Simulation summary

HSE06 run on alpha-quartz SiO₂ (No. 154), Zr–S defect pair (Zr_Si–S_O), q = -1, S = 1/2, approximately C1 symmetry finished: total net spin on oxygen atoms = 0.23 electrons, total net spin on sulfur atoms = 0.06 electrons, total net spin on silicon atoms = 0.07 electrons, total net spin on zirconium atoms = 0.65 electrons